DFT results

Calculations on Hf4ZnIn10Al (P4mm, #99) with r2SCAN+rVV10 yield a bulk elastic modulus of 94 GPa. With r2SCAN, we obtain for Co7Pt (Fm-3m) a bulk elastic modulus of 209 GPa. With r2SCAN, we obtain for RePt2 (Immm, #71) a bulk elastic modulus of 332 GPa. With r2SCAN, we obtain for DyNiGe2 (Cmcm, #63) a bulk elastic modulus of 112 GPa.